Calculated properties

CoFeLaB₂(100) (#119) (7.3 Å film) was studied in r²SCAN, where its surface energy equals 2.38 J/m2. The (110) surface of pyrite-type MgTe2 (Pa-3) (5.0 Å film) was studied in PET-OMat-S (machine-learned potential), where its surface energy equals 0.32 J/m2.